## Cu₄CdBaO₆ (C2/m)
SCAN results
remark: doubtful: it includes the strain energy of another functional's geometry
energy of mixing from BaCu2O3 and CdCu2O3 in the Cmmm structure: 39.78 meV/atom